* mono-F-terminated Si(100)-(2×1) (one F bonded to each dimer atom), etch step (*Ge)2SiF2 + HF(g) → (*Ge)SiF3 + *GeH (HF breaking the Si-Ge back bond; once the site has reacted with 1 F2; Ge in place of two of the site's Si neighbours), surface area of 1.18 nm² per cell: ωB97M-V//r2SCAN+rVV10 (remark: r2SCAN+rVV10 missed its lab check on barriers) reaction barrier with respect to the adsorbed reactant 1.56 eV, relative energy of the transition state, with the separated reactants as zero 1.22 eV, reverse barrier 2.35 eV, E<sub>a</sub>,overall (largest rise from any state to a later one) 1.56 eV
* bare W(110) surface, reaction MoCl5 → MoCl4* + Cl* at a full inhibitor layer of p-toluidine (bound by toluidine → C7H8N* + ½ H2; 2.0 per nm²), A = 1.48 nm² per cell: rev-vdW-DF2//r2SCAN+rVV10 (remark: not checked against measurements; the adsorbed precursor is ionized, so this holds only at about one per cell; the inhibitors move aside, over an unknown barrier) energy barrier with respect to the adsorbed state 2.85 eV
* hydroxylated α-Al2O3(0001), with 15.3 bridging OH per nm², reaction O-H* + ZrCl4 → O-ZrCl3* + HCl (first ligand exchange), 1.37 nm² cell: rev-vdW-DF2//r2SCAN+rVV10 (remark: r2SCAN+rVV10 missed its lab check on barriers) activation energy with respect to the adsorbed reactant 1.07 eV, ΔE‡ measured from the infinitely separated reactants -1.32 eV
* Cu(100) with 1.0×10¹⁴ Br/cm² on its terrace, etch step *Cu + *Br → CuBr(g) (the Cu is an adatom, and takes Br from the terrace), surface area of 1.01 nm² per cell: RPBE//r2SCAN+rVV10 (remark: not checked against measurements) activation energy barrier 0.10 eV, E<sub>a</sub>,rev (from the adsorbed products) 0.04 eV, overall activation energy with desorption included, taken as the largest climb from any state to a later one 1.95 eV
* Si0.5Ge0.5(100)-(2×1), with one H on each dimer atom, reaction Ge-H* + HfCl4 → Ge-HfCl3* + HCl, 1.22 nm² cell: HSE06-D3(BJ)//r2SCAN+rVV10 (remark: r2SCAN+rVV10 missed its lab check on barriers; one random arrangement of the alloy) energy barrier with respect to the adsorbed state 1.42 eV, transition-state level, with the zero of energy at the separated reactants 0.68 eV
* bare Ru(10-10) surface, etch step Cl2(g) → 2 Cl (each on 2 Ru) (Cl2 breaking its Cl-Cl bond), surface area of 0.92 nm² per cell: r2SCAN+rVV10 (remark: not checked against measurements; no saddle was found; r2SCAN+rVV10's magnetism here may be an artefact) activation energy from the initial state 0.00 eV
* a-SiO<sub>2</sub>, surface OH number density = 4.1 per nm², etch step (*O)SiF3 + HCl(g) → *OH + SiClF3(g) (HCl breaking the last Si-O back bond; once the site has reacted with 1 HF), reactant-state bonds at one Si centre: r(Si–F) = 1.56/1.57/1.57 Å, r(Si–O) = 1.59 Å, cell area = 1.45 nm²: RPBE//r2SCAN+rVV10 (remark: r2SCAN+rVV10 missed its lab check on barriers; one patch of a glass that a learned potential made; one site of one small amorphous model; the surface is metastable, as it has a lower form) reaction barrier with respect to the adsorbed reactant 1.40 eV, relative energy of the transition state, with the separated reactants as zero 1.41 eV, E<sub>a</sub>,rev (from the adsorbed products) 1.13 eV
* Ge(100)-(2×1), with one H on each dimer atom, etch step (*Ge)GeF3 + HCl(g) → *GeH + GeClF3(g) (HCl breaking the last Ge-Ge back bond; once the site has reacted with 2 HF), 1.28 nm² cell: HSE06-D3(BJ)//r2SCAN+rVV10 with a ωB97M-V cluster correction (remark: r2SCAN+rVV10 missed its lab check on barriers; other bonds change too) reaction barrier measured from the adsorbed initial state 2.06 eV, transition-state energy minus the sum of the isolated reactant energies 1.78 eV